Simulation summary

r2SCAN meta-GGA gives Sr6ScGa(BO3)6 (R-3) an electron density of states mass of 26 m_e, an effective density of conduction states at 300 K of 3.2e+21 per cm³, a distance to the next conduction band of 0.00 eV, a hole mass of 20 m_e, a hole density of states mass of 20 m_e and an effective density of valence states at 300 K of 2.2e+21 per cm³.
r2SCAN meta-GGA gives PdGaRhO6 (P42nm) an electron density of states mass of 9.2 m_e, an effective density of conduction states at 300 K of 7e+20 per cm³, a distance to the next conduction band of its spin of 0.00 eV, a hole mass of 4.2 m_e, a hole density of states mass of 5.6 m_e and an effective density of valence states at 300 K of 3.4e+20 per cm³.
r2SCAN meta-GGA gives bismuth magnesium hafnium oxide (Bi2MgHfO6) (R3) an electron density of states mass of 1.4 m_e, an effective density of conduction states at 300 K of 4.2e+19 per cm³, a distance to the next conduction band of 1.00 eV, a hole mass of 3.2 m_e, a hole density of states mass of 13 m_e and an effective density of valence states at 300 K of 1.2e+21 per cm³.
r2SCAN+U predicts that scandium zirconium molybdenum oxide (ScZrMoO6) (P4_2nm) has an electron density of states mass of 4.8 m_e, an effective density of conduction states at 300 K of 2.6e+20 per cm³, a distance to the next conduction band of its spin of 0.00 eV, a hole mass of 12 m_e, a hole density of states mass of 10 m_e and an effective density of valence states at 300 K of 8e+20 per cm³.
r2SCAN+rVV10 predicts that CsAuBrCl2 (I4/mmm) has an electron density of states mass of 1.8 m_e, an effective density of conduction states at 300 K of 6.3e+19 per cm³, a distance to the next conduction band of 2.78 eV, a hole mass of 0.26 m_e, a hole density of states mass of 0.94 m_e and an effective density of valence states at 300 K of 2.3e+19 per cm³.
r2SCAN meta-GGA gives α-CdP2 an electron density of states mass of 1.5 m_e, an effective density of conduction states at 300 K of 4.6e+19 per cm³, a distance to the next conduction band of 0.00 eV, a hole mass of 0.64 m_e, a hole density of states mass of 1.1 m_e and an effective density of valence states at 300 K of 2.8e+19 per cm³.
r2SCAN+rVV10 predicts that RbKTcCl6 (P-31c) has an electron density of states mass of 11 m_e, an effective density of conduction states at 300 K of 8.5e+20 per cm³, a distance to the next conduction band of its spin of 0.00 eV, a hole mass of 20 m_e, a hole density of states mass of 9.8 m_e and an effective density of valence states at 300 K of 7.7e+20 per cm³.
r2SCAN meta-GGA gives BaPaUO6 (P-31c) an electron density of states mass of 4.9 m_e, an effective density of conduction states at 300 K of 2.7e+20 per cm³, a distance to the next conduction band of its spin of 0.00 eV, a distance to the conduction bottom of the other spin of 0.20 eV, a hole density of states mass of 30 m_e and an effective density of valence states at 300 K of 4.1e+21 per cm³.
r2SCAN meta-GGA predicts that barium calcium gallium oxide (Ba2CaGa2O6) (I4/mmm) has an electron density of states mass of 0.42 m_e, an effective density of conduction states at 300 K of 6.9e+18 per cm³, a distance to the next conduction band of 1.60 eV, a hole mass of 1.2 m_e, a hole density of states mass of 2.2 m_e and an effective density of valence states at 300 K of 8.3e+19 per cm³.
r2SCAN meta-GGA gives calcium hafnium oxide (Ca2Hf3O8) (C2/m) an electron density of states mass of 1.1 m_e, an effective density of conduction states at 300 K of 3e+19 per cm³, a distance to the next conduction band of 0.33 eV, a hole mass of 2.8 m_e, a hole density of states mass of 6.8 m_e and an effective density of valence states at 300 K of 4.4e+20 per cm³.
r2SCAN+rVV10 predicts that Na2TeCl6 (R-3) has an electron density of states mass of 9.8 m_e, an effective density of conduction states at 300 K of 7.8e+20 per cm³, a distance to the next conduction band of 0.05 eV, a hole mass of 10 m_e, a hole density of states mass of 9.4 m_e and an effective density of valence states at 300 K of 7.3e+20 per cm³.
r2SCAN meta-GGA gives zirconium cobalt rhodium antimonide (Zr2CoRhSb2) (Pm) an electron density of states mass of 1.9 m_e, an effective density of conduction states at 300 K of 6.5e+19 per cm³, a distance to the next conduction band of 0.14 eV, a hole mass of 0.95 m_e, a hole density of states mass of 1.5 m_e and an effective density of valence states at 300 K of 4.5e+19 per cm³.